DFT results

formula & symmetry & method & V/N [Å3/atom] \\
\hline
ordered GaSb0.625As0.375 & I-4m2, No. 119 & OFR2 & 26 \\
NbNi5 & Cmmm, No. 65 & hybrid DFT (HSE06) & 11 \\